First-principles data

formula & space group & system & method & E$_{surf}$ [J m⁻²] \\
\hline
CoNb (010) surface & No. 62 & 4.0 Å thick layer & r2SCAN+rVV10 & 2.8 \\